Ag₃LaGa₂O₆ in C2/m, no. 12 by HSE06 hybrid DFT => shortest distance from Ag to its first shell of neighbours 2.076 Å, longest distance from Ag to its first shell of neighbours 2.081 Å
AgInSn in C2/m, no. 12 by r2SCAN meta-GGA => shortest distance from Ag to its first shell of neighbours 2.806 Å, longest distance from Ag to its first shell of neighbours 2.928 Å